When an O atom (bonded to 3 Ga; 2.69 Å from the defect) at an O vacancy holding two H (charge 0; as two H on metals; the missing O was bonded to 3 Ga; nearest metals Ga at 1.8 Å, Ga at 1.8 Å, Ga at 2.5 Å, Ga at 3.1 Å and Ga at 3.5 Å) in amorphous Ga2O3 is calculated with HSE06 on r2SCAN geometries (remark: such values missed their lab check; a learned potential made the glass), the ¹⁷O C_Q is 5.40 MHz.

We ran r2SCAN-D4//ωB97X-D3(BJ) on the electron-induced loss of a singly charged fluorine cation from gas-phase SbH<sub>2</sub>F leaving neutral SbH<sub>2</sub> and 2 free electrons (remark: not checked against measurements) and found that its thermochemical threshold E<sub>th</sub>(0 K) is 21.81 eV.